Computed values

TiRhPtAl [I-4m2] by r2SCAN -> elastic constant (C11) 283 GPa, elastic constant (C12) 188 GPa, elastic constant (C13) 167 GPa, elastic constant (C33) 323 GPa, elastic constant (C44) 89.6 GPa, elastic constant (C66) 172 GPa
Mo2RhPt [Pmm2] by r2SCAN -> reflectance (450 nm) 64 %, reflectance (550 nm) 60 %, reflectance (633 nm) 59 %, reflectance (650 nm) 59 %
FeRuRhSi [F-43m] by r2SCAN -> volume 13 Å³ per atom
Pt2Cu2Zn7 [Imm2] by r2SCAN -> interband ε2 (0.5 eV) 94, interband ε2 (0.75 eV) 58, interband ε2 (1 eV) 36, interband ε2 (1.25 eV) 23, interband ε2 (1.5 eV) 16, interband ε2 (2 eV) 13
GaIr2O6 [P321] by r2SCAN -> mean Bader basin volume (Ga) 6.6 Å³, mean Bader basin volume (Ir) 11.8 Å³, mean Bader basin volume (O) 10.3 Å³
Sr3In4Ge4 [Immm] by r2SCAN -> absorption of a small sphere in water (400 to 700 nm) 13 μm²/μm³, absorption of a small sphere in water (700 to 1350 nm) 4.0 μm²/μm³
V2RhGa [I4/mmm] by r2SCAN -> interband ε2 (3 eV) 20, interband ε2 (5 eV) 11
MnCo2InC [P4/mmm] by r2SCAN -> absorption of a small sphere in water (400 to 700 nm) 13 μm²/μm³, absorption of a small sphere in water (700 to 1350 nm) 5.1 μm²/μm³